Computed values

According to PBE, trigonal TaSi3C4 (#156) (uniaxially strained by +1.6% along [11-20], zero transverse strain) has a density of states within about 0.4 eV of the Fermi level of 0.149 states/eV per atom. According to r2SCAN+SOC, Cs2AgYBr6 (Fm-3m) (remark: without LO-TO splitting) has a highest zone-center phonon of 193 cm⁻¹. At the r2SCAN+rVV10 level, monoclinic ZrSnSe4 (#10) shows a density of states within about 0.2 eV of the Fermi level of 0.169 states/eV per atom. According to MS2, trigonal FeCo2 (#164) (remark: doubtful: it includes the strain energy of another functional's geometry) has a formation energy of -0.06 eV per atom.